DFT results

With one-shot HSE06 on r2SCAN+rVV10 orbitals and geometries, we obtain for a Pbcn HfO2 (101) slab in vacuum (8 cation layers) (H2O adsorbed on both surfaces at 3 per 41 Å² each, indexed to lattice parameters 4.9, 5.7 and 5.2 Å) (remark: not checked against measurements; sensitive to the arrangement of H; the k-mesh can miss a band edge) an electron affinity (from the bulk band edge, mean of both faces) of 1.03 eV. Calculations on a free-standing (010) film of 6 cation layers cut from monoclinic (P21/c) ZrO2 (with 2 × (O added as a peroxide) on each face per 27 Å² cell) with one-shot HSE06 on r2SCAN+rVV10 orbitals and geometries (remark: not checked against measurements; the k-mesh can miss a band edge) yield an electron affinity (from the bulk band edge, mean of both faces) of 3.63 eV. Calculations on a free-standing (101) film of 8 cation layers cut from polar orthorhombic (Pca21) Hf0.5Zr0.5O2 (polar axis c, Hf and Zr in alternate planes, with 5 H2O taken up on each face per 37 Å² cell) with r2SCAN+rVV10 (remark: not checked against measurements; some molecules are loosely bound and turn easily; sensitive to the arrangement of H; the k-mesh can miss a band edge) yield an electron affinity (from the bulk band edge, polarization's positive face) of 0.12 eV and an electron affinity (from the bulk band edge, polarization's negative face) of 3.84 eV. Calculations on a free-standing (112)-oriented anatase TiO2 film (I41/amd, 6 cation layers thick) (1 O replaced by NH on each surface per 29 Å² cell) with one-shot HSE06 on r2SCAN+rVV10 orbitals and geometries (remark: not checked against measurements; sensitive to the arrangement of H; one-shot gaps come out too wide in this compound; the k-mesh can miss a band edge) yield an electron affinity (mean of both faces) of 3.65 eV and a calculated band gap (counting any surface states) of 3.47 eV.